Computed values

InGaAl4N6 [P3m1], neutral Al vacancy (site 3 of 4), 36-atom cell, from the pure elements by LAK (remark: doubtful: it includes the strain energy of another functional's geometry) => defect formation energy 8.62 eV
Ni2LaP2 [No. 139], neutral P vacancy (VP), 25-atom supercell, referenced to the pure elements by rSCAN (remark: doubtful: it includes the strain energy of another functional's geometry) => defect formation energy 2.37 eV
WTiZrSi6 [No. 3], neutral Si vacancy (VSi) (next to 9 Si, 1 Ti, 1 W and 3 Zr), 36-atom supercell, referenced to the pure elements by PET-OMat-S (machine-learned potential) => defect formation energy 1.77 eV
Pt3S2Se4 [No. 164], neutral Se vacancy (VSe) (site 2 of 2), 36-atom supercell, referenced to the pure elements by SevenNet-0 (machine-learned potential) (remark: doubtful: it includes the strain energy of another functional's geometry) => defect formation energy 0.31 eV
Ga2TeSe [No. 187], neutral Se vacancy (VSe), 32-atom supercell, referenced to the pure elements by DFT (LDA) (remark: doubtful: it includes the strain energy of another functional's geometry) => defect formation energy 3.23 eV
In6Se5S [No. 1], neutral In vacancy (VIn) (site 2 of 6), 36-atom supercell, referenced to the pure elements by PBE+D3(BJ) => defect formation energy 2.36 eV
SnSi4C3Ge2 [No. 156], neutral Si on the Ge site (SiGe) (3-fold site), 30-atom supercell, referenced to the pure elements by SCAN (remark: doubtful: it includes the strain energy of another functional's geometry) => defect formation energy -0.26 eV
NbRuO4 [No. 65], neutral O vacancy (VO) (next to 1 Nb and 2 Ru), 24-atom supercell, referenced to the pure elements by DFT-PBE (remark: doubtful: it includes the strain energy of another functional's geometry) => defect formation energy 3.50 eV
Ge2Si3O10 [No. 5], neutral Ge on the Si site (GeSi) (site 1 of 2), 30-atom supercell, referenced to the pure elements by DFT-r2SCAN (remark: doubtful: it includes the strain energy of another functional's geometry) => defect formation energy 3.86 eV
GeHf5N8 [No. 82], neutral H in an interstitial position (H_i), 28-atom supercell, referenced to the pure elements by MACE-MPA-0+D3(BJ) (machine-learned potential) (remark: doubtful: it relaxed to a cell whose proportions differ from the given one's by over 8%) => defect formation energy -0.59 eV
AlInSb2 [No. 122], neutral Al on the Sb site (AlSb), 32-atom supercell, referenced to the pure elements by DFT-r2SCAN (remark: doubtful: it includes the strain energy of another functional's geometry) => defect formation energy 2.05 eV
SnSi5C4Ge2 [No. 1], neutral Si interstitial (Si_i), 24-atom supercell, referenced to the pure elements by rev-vdW-DF2 => defect formation energy 3.26 eV
Nb5TaAs6 [No. 187], neutral Nb vacancy (VNb) (site 2 of 3), 36-atom supercell, referenced to the pure elements by LAK (remark: doubtful: it includes the strain energy of another functional's geometry) => defect formation energy 3.89 eV
Bi3GaSc2 [No. 187], neutral Bi vacancy (VBi) (7-fold site), 24-atom supercell, referenced to the pure elements by PET-MAD-S 1.6 (machine-learned potential) => defect formation energy 0.97 eV
NbTaP2 [No. 44], neutral Ta vacancy (VTa), 36-atom supercell, referenced to the pure elements by PET-OMat-S (machine-learned potential) => defect formation energy 3.59 eV
LuPdIn [P31m], neutral Pd-on-Lu antisite, 27-atom cell, from the pure elements by DFT-r2SCAN => defect formation energy 1.64 eV
Mg3Sb2 (magnesium antimonide) [No. 164], neutral Sb vacancy (VSb), 45-atom supercell at -1.5% equibiaxial strain parallel to (0001), Mg-rich growth conditions by PET-OMAD-S (machine-learned potential) => defect formation energy 0.83 eV
SnSiC2 [No. 186], neutral Si interstitial (Si_i), 32-atom supercell, referenced to the pure elements by PBE+rVV10L (remark: doubtful: it includes the strain energy of another functional's geometry) => defect formation energy 6.05 eV
Sn2GeSiO8 [No. 47], neutral Ge on the Sn site (GeSn) (site 2 of 2), 24-atom supercell, referenced to the pure elements by MACE-MPA-0 (machine-learned potential) => defect formation energy 0.30 eV
Ti3Co3GeSi2 [P31m], neutral Ge-on-Si antisite, 27-atom cell, from the pure elements by DFT-PBEsol (remark: doubtful: it includes the strain energy of another functional's geometry) => defect formation energy 0.57 eV
ZrTiN2 [R-3m], neutral N vacancy, 28-atom cell, from the pure elements by SevenNet-l3i5 (machine-learned potential) => defect formation energy 3.08 eV
HgCs2GeCl6 [No. 38], neutral Hg interstitial (Hg_i), 30-atom supercell, referenced to the pure elements by DFT-PBE (remark: doubtful: it includes the strain energy of another functional's geometry) => defect formation energy 1.74 eV
ZnHgTe2 [No. 115], neutral Zn vacancy (VZn), 32-atom supercell, referenced to the pure elements by DFT-PBEsol => defect formation energy 1.86 eV
HfSSe [No. 156], neutral Hf vacancy (VHf), (0001) biaxial strain ε = +1.5%, 27-atom cell, relative to the pure elements by rev-vdW-DF2 (remark: doubtful: it includes the strain energy of another functional's geometry) => defect formation energy 7.10 eV
Ta2ZrCaO8 [No. 5], neutral O vacancy (VO) (site 2 of 4), 24-atom supercell, referenced to the pure elements by DFT-PBE (remark: doubtful: it includes the strain energy of another functional's geometry) => defect formation energy 5.60 eV
IrAl [No. 166], neutral Al vacancy (VAl), supercell size: 32 atoms, chemical potential limit: Al-rich by DFT (LDA) => defect formation energy 2.23 eV
TaNb3P4 [C2], neutral Nb-on-Ta antisite, 32-atom cell, from the pure elements by DFT-PBEsol => defect formation energy -0.16 eV
Ni5Ti [No. 216], neutral Ti vacancy (VTi), supercell size: 24 atoms, chemical potential limit: Ni-rich by PET-OMat-S (machine-learned potential) => defect formation energy 3.27 eV
Ba3SSe2 [No. 187], neutral Se interstitial (Se_i), 36-atom supercell, referenced to the pure elements by DFT-r2SCAN (remark: doubtful: it includes the strain energy of another functional's geometry) => defect formation energy 0.53 eV
Cs3As5O9 [No. 157], neutral O vacancy (VO) (2-fold site), 34-atom supercell, referenced to the pure elements by SevenNet-l3i5+D3(BJ) (machine-learned potential) => defect formation energy 3.33 eV
GaCsS2-mC16, neutral Cs vacancy (VCs), 32-atom supercell, referenced to the pure elements by DFT-PBEsol (remark: doubtful: it includes the strain energy of another functional's geometry) => defect formation energy 3.82 eV
Ti2N2ClBr, neutral Cl on the Br site (ClBr) in a sheet, 24-atom supercell, referenced to the pure elements by DFT-PBEsol => defect formation energy -0.40 eV